* gaseous Ru(CO)4(NH3), name: amminetetracarbonylruthenium: G0W0@ωB97X-D3(BJ)//ωB97X-D3(BJ) (remark: not checked against measurements) E_B of occupied level 1 (numbered from the HOMO, degenerate levels grouped) 7.7 eV, E_B of occupied level 2 (numbered from the HOMO, degenerate levels grouped) 9.4 eV, E_B of occupied level 3 (numbered from the HOMO, degenerate levels grouped) 13.3 eV, E_B of occupied level 4 (numbered from the HOMO, degenerate levels grouped) 14.5 eV, E_B of occupied level 5 (numbered from the HOMO, degenerate levels grouped) 15.2 eV, E_B of occupied level 6 (numbered from the HOMO, degenerate levels grouped) 15.7 eV
* gaseous AuCl2, name: gold dichloride: G0W0@ωB97X-D3(BJ)//ωB97X-D3(BJ) (remark: not checked against measurements) E_B of occupied level 1 (numbered from the HOMO, degenerate levels grouped) 10.7 eV, E_B of occupied level 2 (numbered from the HOMO, degenerate levels grouped) 11.0 eV, E_B of occupied level 3 (numbered from the HOMO, degenerate levels grouped) 11.3 eV, E_B of occupied level 4 (numbered from the HOMO, degenerate levels grouped) 11.4 eV, E_B of occupied level 5 (numbered from the HOMO, degenerate levels grouped) 11.6 eV, E_B of occupied level 6 (numbered from the HOMO, degenerate levels grouped) 12.3 eV